orthorhombic ordered AlTa0.5Nb0.5O4 in #44 was studied in WC (remark: doubtful: it includes the strain energy of another functional's geometry), where its AlNbO4–AlTaO4 mixing energy (I41md endmembers as reference) equals 0.135 meV atom⁻¹.